Calculated properties

Q: What does r²SCAN give for NaCu2TiTe3 in R3m (remark: the magnetic order is undecided)?
A: The magnetization M is 0.00 μ_B/atom.

Q: What does r2SCAN+U give for CrLi2O3 in Fddd, no. 70?
A: The maximum altermagnetic spin splitting is 0.22 eV, the mean altermagnetic spin-splitting energy ⟨ΔE⟩ is 0.054 eV and the E(lowest non-altermagnetic order) − E(lowest altermagnetic order) is 4.5 meV per magnetic atom.

Task: estimate the r²SCAN result for BaPtTe3Zn in Pnma, no. 62.
Answer: calculated band gap 0.94 eV

Q: What does r²SCAN give for YNi2Au3 in Pca21?
A: The theoretical density is 13.34 g/cc, the energy relative to competing phases is 68 meV atom⁻¹, the cohesion energy is 4.39 eV per atom and the total density of states (TDOS) at EF is 0.35 per eV per atom.

Task: estimate the PBEsol result for BaNaO6ReTa(100) in F-43m, no. 216.
Answer: surface energy per unit area 1.24 J m-2

Q: What does r²SCAN give for Co3Zr(10-14) in R-3m, no. 166?
A: The surface energy per unit area is 2.39 J m-2.

Task: estimate the r²SCAN result for Al8Fe3Pd4 in I4/mmm, no. 139.
Answer: magnetization M 0.10 μ_B/atom

Q: What does r²SCAN give for AlAs4CuGeSn in I-4, no. 82 (spin polarisation off)?
A: The cell volume per atom is 23.4 Å³ per atom.

Task: estimate the r²SCAN result for tetragonal tungsten bronze Nb5O15Sr3(001).
Answer: work function 2.53 eV

Task: estimate the r2SCAN+rVV10 result for BO6Sn2V in P2_1/c, no. 14.
Answer: magnetization M 0.00 μ_B/atom

Task: estimate the PBEsol result for O6Ru3Ti in R3, no. 146 (compare: mixture).
Answer: PBEsol equilibrium volume 10.17 Å³ per atom and formation energy calculated with the PBEsol functional -1.397 eV per atom

Task: estimate the r²SCAN result for GaPd6V(111) in P4/mmm, no. 123.
Answer: work function 4.57 eV

Task: estimate the PBEsol result for CoNi5Pb8Pd3Zr8(11-20) in R3m, no. 160.
Answer: surface energy per unit area 1.65 J m-2

Q: What does r²SCAN give for IrO5Sr3 in Immm, no. 71?
A: The calculated minimum vertical gap between the valence and conduction bands is 0.33 eV.

Q: What does r²SCAN give for C5Ta2Ti4 in C2/m, no. 12?
A: The modulus of rigidity (G) is 171 GPa and the Young's modulus (Y) is 411 GPa.

Q: What does r²SCAN give for InN3NdV in P2_1/c, no. 14?
A: The E_form is -1.04 eV per atom.

Q: What does r2SCAN+U give for CuMgO2 in C2/m, no. 12?
A: The largest local moment is 0.68 μ_B, the μ0M is 0.00 T and the ferromagnetic stabilization energy relative to the lowest competing magnetic order is -5 meV per magnetic atom.

Q: What does r²SCAN give for SrPb(SeO4)2 in I-4?
A: The calculated band gap is 4.03 eV.

Q: What does r²SCAN give for CsF6P in F-43m, no. 216?
A: The bulk modulus B0 is 8 GPa.

Task: estimate the r²SCAN result for Au2PdV2(11-1) in C2/m, no. 12.
Answer: work function 3.75 eV

Q: What does r²SCAN give for Al3CrTi12 in P-6m2, no. 187?
A: The cell volume per atom is 16.6 Å³ per atom.

Q: What does HSE06 give for O9Sb2Sr4 in P2_1/c, no. 14?
A: The calculated band gap is 3.77 eV.

Task: estimate the HSE06 result for Se2Si in I-42d, no. 122.
Answer: calculated band gap 3.29 eV
As measured, Se2Si (phase not stated) has a band gap of 2.4 eV.

Q: What does r2SCAN+rVV10 give for In2O4Sn in C2/c, no. 15?
A: The calculated band gap is 1.44 eV.